Simulation summary

CCCC adsorbed on Ru(0001) by rev-vdW-DF2 → shortest C-Ru distance (adsorbate C, surface Ru) 2.04 Å, longest C-C bond length in the adsorbate 1.37 Å